First-principles data

The band of the bend of OH bonded to Hf and Si (one mode per cell) at the reacting site after the step Ge-O-H* + Hf(NMe2)4 → Ge-O-Hf(NMe2)3* + HNMe2 (earlier: GeCl4 binds at O-H and loses Cl as HCl, then H2O replaces the grafted group's Cl with OH, releasing HCl (three times)) on Q³ α-cristobalite SiO2(101) surface (4.9 SiOH nm⁻²) (1.6 nm² cell) was studied in PBEsol (remark: not checked against measurements; the product may have lower forms), where its infrared intensity (per cell, field normal to the surface) equals 120 km/mol.